Within r²SCAN, hexagonal PdMgSr (P-62m, No. 189) is found to have an absorption of a small sphere in water (400 to 700 nm) of 35 μm²/μm³ and an absorption of a small sphere in water (700 to 1350 nm) of 4.3 μm²/μm³.
Within r²SCAN, cubic GaWFe2 (Fm-3m, No. 225) is found to have an absorption of a small sphere in water (400 to 700 nm) of 9.4 μm²/μm³ and an absorption of a small sphere in water (700 to 1350 nm) of 4.2 μm²/μm³.
L12 Fe3Pt (Pm-3m) was studied in r²SCAN, where its absorption of a small sphere in water (400 to 700 nm) equals 15 μm²/μm³ and its absorption of a small sphere in water (700 to 1350 nm) equals 4.9 μm²/μm³.
Y3RhIr2Zn2Sn (Amm2) was studied in r²SCAN, where its absorption of a small sphere in water (400 to 700 nm) equals 15 μm²/μm³ and its absorption of a small sphere in water (700 to 1350 nm) equals 5.1 μm²/μm³.
Within r²SCAN, tetragonal Ag8Cu (I4/mmm, No. 139) is found to have an absorption of a small sphere in water (400 to 700 nm) of 50 μm²/μm³ and an absorption of a small sphere in water (700 to 1350 nm) of 0.41 μm²/μm³.
Within r²SCAN, Ti3MoZn2 (P4/mmm) is found to have an absorption of a small sphere in water (400 to 700 nm) of 13 μm²/μm³ and an absorption of a small sphere in water (700 to 1350 nm) of 5.1 μm²/μm³.
orthorhombic NiSr2B10 (Pbam, No. 55) was studied in r²SCAN, where its absorption of a small sphere in water (400 to 700 nm) equals 17 μm²/μm³ and its absorption of a small sphere in water (700 to 1350 nm) equals 2.7 μm²/μm³.
monoclinic AuAg2AsTe4 (P2/m, No. 10) was studied in r2SCAN+rVV10, where its absorption of a small sphere in water (400 to 700 nm) equals 12 μm²/μm³ and its absorption of a small sphere in water (700 to 1350 nm) equals 2.6 μm²/μm³.
La4HfN5 (I4) was studied in r²SCAN, where its absorption of a small sphere in water (400 to 700 nm) equals 6.8 μm²/μm³ and its absorption of a small sphere in water (700 to 1350 nm) equals 12 μm²/μm³.
hexagonal Zn3AuPtRhZr3 (P-6, No. 174) was studied in r²SCAN, where its absorption of a small sphere in water (400 to 700 nm) equals 14 μm²/μm³ and its absorption of a small sphere in water (700 to 1350 nm) equals 5.4 μm²/μm³.
tetragonal Pd7YTe2 (I4/mmm, No. 139) was studied in r²SCAN, where its absorption of a small sphere in water (400 to 700 nm) equals 17 μm²/μm³ and its absorption of a small sphere in water (700 to 1350 nm) equals 5.2 μm²/μm³.
Pd2MnSi (Cmcm) was studied in r²SCAN, where its absorption of a small sphere in water (400 to 700 nm) equals 18 μm²/μm³ and its absorption of a small sphere in water (700 to 1350 nm) equals 6.1 μm²/μm³.